DFT results

amorphous InGaZnO4 of low density (5.53 g/cm³), H atom (of a hydroxyl; nearest O at 0.976 and 2.21 Å; its O has Ga at 1.88 Å (which has 4 O), Zn at 2.09 Å (4 O), Zn at 2.12 Å (5 O)) at interstitial H (charge +1; as a hydroxyl; nearest metals Ga at 2.3 Å, Zn at 2.6 Å, Zn at 2.7 Å, Ga at 2.9 Å and In at 3.1 Å); LAK on r2SCAN geometries (remark: such values missed their lab check, which had only other elements; a learned potential made the glass); C_Q(²H) 0.266 MHz; η$_{Q}$ 0.06